{"compound": "missing O atom near the interface of amorphous Al2O3 with amorphous InGa3Zn2O8", "system": "interface 1, depth 4.0 Å into a-InGa3Zn2O8, CN(Ga) = 2, CN(In) = 1", "method": "TASK", "remark": "one site in one model; a nearby site is lower; a lower state of another sort isn't counted; not converged with the cell's size; a lower structure may be missing; the same calculation in HSE06 missed its lab check", "defect effective U parameter centered on charge state +1 [eV]": -0.63}
{"compound": "hydroxylated monoclinic ZrO2 (-111) slab, 4.5 bridging OH per nm², 4.5 OH per nm² replaced by Br", "system": "A = 1.33 nm² per surface cell", "method": "r2SCAN+rVV10", "remark": "from a provisional projection", "initial mean ICOHP of intact Zr–O backbonds, surface Zr later bonded to 1 added Br [eV]": -3.95, "average Zr-O back-bond ICOHP after surface modification (unbroken bonds, surface Zr with 1 added Br) [eV]": -4.03}
{"compound": "Y/Ta-codoped ZrO2 in the antipolar Pbca phase, 3.12 cation% Y and 3.12 cation% Ta", "system": "σ = 0, single SQS configuration, Zr30YTaO64", "method": "r2SCAN+rVV10", "effective CN of Y": 6.9, "average bond length l_av of Y [angstrom]": 2.266, "effective CN of Zr": 6.8, "average bond length l_av of Zr [angstrom]": 2.149, "effective CN of Ta": 6.7, "average bond length l_av of Ta [angstrom]": 2.051}
{"compound": "CC(O)CHC(CF3)O* → CHC(CF3)O* + CCO* on Ru(0001)", "method": "harmonic transition-state theory on rev-vdW-DF2", "remark": "this method missed its lab check on barriers", "base-10 logarithm of the forward reaction rate constant in s⁻¹ at 200 °C": 9.2, "base-10 logarithm of the forward reaction rate constant in s⁻¹ at 300 °C": 10.1, "base-10 logarithm of the forward reaction rate constant in s⁻¹ at 400 °C": 10.7, "lg(k_rev/s⁻¹) at 300 °C, site-normalised, unit coverages": 3.9}
{"compound": "gas-phase dissociative ionization e⁻ + tBuCOOH → (CH3)3CCO2⁺ (as loosely held pieces) + H + 2 e⁻", "system": "parent molecule: pivalic acid", "method": "B2GP-PLYP-D3(BJ)//ωB97X-D3(BJ)", "remark": "this method's mean absolute error is over its lab check's limit", "0 K thermochemical threshold energy [eV]": 10.09}
{"compound": "Ta at the Σ5 (310)[001] symmetric tilt grain boundary in fcc Cu", "system": "one solute atom per 0.81 nm²", "method": "r²SCAN", "remark": "this method missed its lab check", "ΔE_seg for the most stable segregation site, bulk Cu substitutional reference (negative = attractive) [eV]": -1.10}
{"compound": "2H-MoTe2", "space_group": "P63/mmc", "system": "Ta on Mo's site", "method": "HSE", "d_NN(Ta–Te) at q = 0 [angstrom]": 2.74, "Ta displacement from the ideal lattice site, charge state 0 [angstrom]": 0.01}
{"compound": "two-atom system of uncharged O and Zr in free space", "system": "lowest-lying state found, classical elastic scattering, repulsive part of the interaction, O initially at rest, vs. Zr lab kinetic energy", "method": "scalar-relativistic r2SCAN", "remark": "not checked against measurements", "nuclear stopping power per unit atomic number density at 670 eV [eV Å²]": 432, "nuclear stopping power per unit atomic number density at 2011 eV [eV Å²]": 810, "nuclear stopping power per unit atomic number density at 6702 eV [eV Å²]": 1340, "nuclear stopping power per unit atomic number density at 20106 eV [eV Å²]": 1790}
{"compound": "nickel monoaluminide", "space_group": "Pm-3m", "system": "[1-10]-oriented step edge on the (110) face, single-height step on vicinal (4 4 -1) with 11.4 Å wide terraces, no reconstruction, PBEsol lowest-energy edge at midpoint chemical potentials, minimum coordination number 7 at Al, 0.5 extra Al atoms per repeat unit with respect to the bulk and terraces, at the Ni site with coordination number 9 within 2.98 Å", "method": "GGA-PBEsol", "atomic shift from the bulk-truncated position perpendicular to the vicinal plane (positive toward the vacuum) [angstrom]": -0.17, "mean bond-length relaxation (d − d_bulk)/d_bulk [%]": -1.9, "ε_d − E_F (occupied states only) [eV]": -2.01}
{"compound": "wurtzite GaN", "space_group": "P63mc", "system": "B on Ga's site next to interstitial H, charge +1, atom: N with 1 H at 1.01 Å and 3 Ga at 1.94 to 1.95 Å, 1.0 Å from the defect", "method": "r²SCAN", "net Bader charge on N in the ground state [e]": -1.48, "change in N Bader charge relative to the perfect crystal [e]": 0.13}
{"compound": "α-cristobalite SiO2 cut along the (101) plane and hydroxylated to 4.9 Q³ Si–OH groups per nm²", "system": "etch step (*O)3Si(OCH3) + HF(g) → (*O)2SiF(OCH3) + *OH (HF breaking the Si-O back bond), 1.63 nm² slab model", "method": "r2SCAN+rVV10", "equilibrium length of the product's new Si-F bond [angstrom]": 1.59, "equilibrium length of the product's new O-H bond [angstrom]": 0.96}
{"compound": "amorphous In-Ga-Zn-O (In:Ga:Zn = 4:2:3)", "system": "In atom (bonded to 6 O; 3.85 Å from the defect) at interstitial H (charge -1; as a hydroxyl; nearest metals Zn at 2.4 Å, In at 2.6 Å, In at 2.6 Å, In at 3.0 Å and In at 3.0 Å)", "method": "r²SCAN", "remark": "not checked against measurements; a learned potential made the glass; it may ionize in a larger cell; metals trap two of the electrons, and in HSE06 such forms are almost never as stable as charge +1; includes a lasting rearrangement of the glass; without the cell's charged background, about 0.2 eV higher per unit of positive charge; with the core hole its sign may differ", "In 1s binding energy shift in the initial-state approximation, relative to the In mean in the pristine film [eV]": -0.40, "change in the atom's initial-state In 1s binding energy on introducing the defect [eV]": -0.16}
{"compound": "Cu2O(100) with 5.6 bridging OH/nm² (model of native copper oxide)", "system": "reaction C4H10O3P* + H2O → BuPO3H2 + OH* at a full inhibitor layer of butylphosphonic acid (bound by BuPO3H2 + OH* → PC4H10O3* + H2O; 5.6 per nm²), A = 1.43 nm², P = 10 Pa", "method": "transition-state theory on HSE06-D3(BJ)//r2SCAN+rVV10", "remark": "r2SCAN+rVV10 missed its lab check on layers' densities and losses; a higher saddle may lie on the way", "activation energy of the reaction from the adsorbed state, from the local Arrhenius slope at 250 °C [eV]": 1.32, "decadic logarithm of the rate coefficient in s⁻¹ for reaction out of the adsorbed state at 250 °C": -2.9, "log10(k_rev/s⁻¹) at 250 °C": 10.0, "log10 of the reaction probability at 250 °C": -16.2}
{"compound": "AlMe2(OiPr) adsorbed on fluorinated β-Ga2O3(010), with 2.9 terminal F and 8.7 bridging F per nm²", "system": "adsorbed as the whole molecule, 0.73 per square nanometre", "method": "rev-vdW-DF2//r2SCAN+rVV10", "remark": "not checked against measurements; counts from the monomer, though the vapour can be largely dimers; the surface is metastable, as it has a lower form; at best metastable, as a reacted form is lower in r2SCAN+rVV10; a bond of the surface opens", "electronic adsorption energy ΔE_ads, exothermic negative [eV]": -2.79}
{"compound": "the gas-phase ion-pair formation e⁻ + Zr(CH2Ph)Cl3 → ZrCl3⁻ + CH2Ph⁺ + e⁻", "method": "r2SCAN-D4//ωB97X-D3(BJ)", "remark": "not checked against measurements; a ground state's spin is unsure", "0 K thermochemical threshold energy [eV]": 8.60}
{"compound": "LiH(g) + e⁻ → Li(g) + H⁻(g)", "method": "B2GP-PLYP-D3(BJ)//ωB97X-D3(BJ)", "remark": "not checked against measurements", "0 K thermochemical threshold energy [eV]": 1.75}